crystal, symmetry, case, theory, remark, result
rutile GeO2, P42/mnm, "vacancy of Ge, charge 0, spin 1, about Cs symmetry, nucleus: O with 3 Ge at 1.85 to 1.94 Å, 3.7 Å from the atom with the most spin, mean of 2 alike", r2SCAN on HSE06 geometries, "a lower, rearranged state exists; the state is in doubt; the ground state is unsure", ¹⁷O C_Q 7.58 MHz; Voronoi spin population of the atom 0.015 electrons
monoclinic HfO2, P21/c, "Fe on Hf's site, charge -1, spin 5/2, about C1 symmetry, nucleus: O with 3 Hf at 2.11 to 2.23 Å and 1 Fe at 2.20 Å, 2.2 Å from the atom with the most spin", r2SCAN on HSE06 geometries, -, ¹⁷O C_Q -0.98 MHz; Voronoi spin population of the atom 0.082 electrons
alpha-quartz SiO2, P3_221, "complex of a C dopant on an O site and a C dopant on an O site, charge -1, spin 1/2, about C1 symmetry, nucleus: O with 2 Si at 1.60 to 1.65 Å, 2.86 Å from the atom with the most spin", r2SCAN on HSE06 geometries, -, ¹⁷O C_Q -4.69 MHz; Voronoi spin population of the atom 0.024 electrons
sapphire (Al2O3), -, "complex of an O-site vacancy and a Si dopant on an Al site, charge -2, spin 1/2, about C1 symmetry, nucleus: O with 3 Al at 1.76 to 1.83 Å, 2.74 Å from the atom with the most spin", r2SCAN on HSE06 geometries, -, ¹⁷O C_Q 2.96 MHz; Voronoi spin population of the atom 0.067 electrons
bixbyite In2O3, Ia-3, "complex of the H interstitial and a Zn dopant on an In site, charge +1, spin 1/2, on the In site with 6 O at a mean 2.19 Å, about C1 symmetry, nucleus: O with 3 In at 2.16 to 2.27 Å, with the most spin", r2SCAN on HSE06 geometries, -, ¹⁷O C_Q -10.3 MHz; Voronoi spin population of the atom 0.686 electrons
monoclinic ZrO2, P2_1/c, "complex of the H interstitial and the H interstitial, charge +1, spin 1/2, about C1 symmetry, nucleus: O with 4 Zr at 2.15 to 2.27 Å, 3.87 Å from the atom with the most spin", r2SCAN on HSE06 geometries, this charge is never the stable one, ¹⁷O C_Q -0.55 MHz; Voronoi spin population of the atom 0.027 electrons
wurtzite ZnO, P63mc, "C on O's site, charge 0, spin 1, about C1 symmetry, nucleus: O with 4 Zn at 1.98 to 2.01 Å, 3.15 Å from the atom with the most spin", DD-PBE0 on HSE06 geometries, "the sign means little, as η is near 1", ¹⁷O C_Q -0.27 MHz
anatase (TiO2), -, "Fe dopant on a Ti site, charge 0, spin 2, about D2d symmetry, nucleus: O with 2 Ti at 1.91 to 1.95 Å and 1 Fe at 1.96 Å, 1.96 Å from the atom with the most spin, mean of 4 alike", r2SCAN on HSE06 geometries, -, ¹⁷O C_Q -2.66 MHz; Voronoi spin population of the atom 0.087 electrons